Compound, Theory, Remark, Result, measured
bixbyite Dy2O3(110) on top of cubic K2O(110), r2SCAN+rVV10 with HSE06 band edges, 4f levels left out, valence band step from K2O to Dy2O3 -1.80 eV; conduction band step from K2O to Dy2O3 0.474 eV, -
P4mm PbTiO3(210) on I4/mmm Ba2ZnN2(001), r2SCAN+rVV10 with HSE06 band edges, -, valence band step from Ba2ZnN2 to PbTiO3 -2.07 eV; conduction band step from Ba2ZnN2 to PbTiO3 -0.398 eV, -
bixbyite Dy2O3(110) on top of zinc-blende BN(110), r2SCAN+rVV10 with HSE06 band edges, 4f levels left out, valence band step from BN to Dy2O3 -1.11 eV; conduction band step from BN to Dy2O3 -1.41 eV, -
cubic SiGe(110) on top of tetragonal CuGaS2(101), r2SCAN+rVV10 with HSE06 band edges, -, valence band step from CuGaS2 to SiGe 0.942 eV; conduction band step from CuGaS2 to SiGe -0.234 eV, -
wolframite-type ZnWO4(010) on top of rhombohedral Al2O3(01-12), r2SCAN+rVV10 with HSE06 band edges, -, valence band step from Al2O3 to ZnWO4 -0.852 eV; conduction band step from Al2O3 to ZnWO4 -4.70 eV, -
Cc Cu2GeS3(010) on Pm-3m BaZrO3(110), r2SCAN+rVV10 with HSE06 band edges, -, valence band step from BaZrO3 to Cu2GeS3 3.11 eV; conduction band step from BaZrO3 to Cu2GeS3 -0.340 eV, -
"Pbam Ca2SnO4(101) on Fm-3m CaF2(110), fit 2", r2SCAN+rVV10 with HSE06 band edges, -, valence band step from CaF2 to Ca2SnO4 2.81 eV; conduction band step from CaF2 to Ca2SnO4 -2.20 eV, -
trigonal BaMg2P2(10-11) on top of cubic SrZrO3(100), r2SCAN+rVV10 with HSE06 band edges, -, valence band step from SrZrO3 to BaMg2P2 2.81 eV; conduction band step from SrZrO3 to BaMg2P2 -0.278 eV, -
P-4m2 AlInAs2(112) [zincblende (110)] on Fd-3m ZnGa2O4(110), r2SCAN+rVV10 with HSE06 band edges, -, valence band step from ZnGa2O4 to AlInAs2 3.05 eV; conduction band step from ZnGa2O4 to AlInAs2 0.0320 eV, -
zircon-type ZrSiO4(100) on top of monoclinic Ag2SiS3(10-1), r2SCAN+rVV10 with HSE06 band edges, -, valence band step from Ag2SiS3 to ZrSiO4 -3.38 eV; conduction band step from Ag2SiS3 to ZrSiO4 0.601 eV, -
cubic InP(100) on top of orthorhombic Sb2S3(100), r2SCAN+rVV10 with HSE06 band edges, -, valence band step from Sb2S3 to InP 0.498 eV; conduction band step from Sb2S3 to InP 0.0950 eV, -
"orthorhombic Sb2S3(101) on top of cubic Si(100), coincidence cell 4", r2SCAN+rVV10 with HSE06 band edges, -, valence band step from Si to Sb2S3 -0.466 eV; conduction band step from Si to Sb2S3 0.203 eV, -
cubic SrSe(100) on top of monoclinic B4C(010), r2SCAN+rVV10 with HSE06 band edges, -, valence band step from B4C to SrSe -0.378 eV; conduction band step from B4C to SrSe -1.22 eV, -
orthorhombic Ba3P4(010) on top of orthorhombic CaSnO3(010), r2SCAN+rVV10 with HSE06 band edges, -, valence band step from CaSnO3 to Ba3P4 3.44 eV; conduction band step from CaSnO3 to Ba3P4 0.305 eV, -
cubic BaO(100) on top of tetragonal ZnGeP2(100), r2SCAN+rVV10 with HSE06 band edges, -, valence band step from ZnGeP2 to BaO -1.75 eV; conduction band step from ZnGeP2 to BaO -0.393 eV, -
hexagonal GaN(11-20) on top of cubic Si(100), r2SCAN+rVV10 with HSE06 band edges, -, valence band step from Si to GaN -2.21 eV; conduction band step from Si to GaN -0.126 eV, "the interface of GaN with Si: valence band offset 1.8 eV (in size), conduction band offset 0.5 eV (in size)"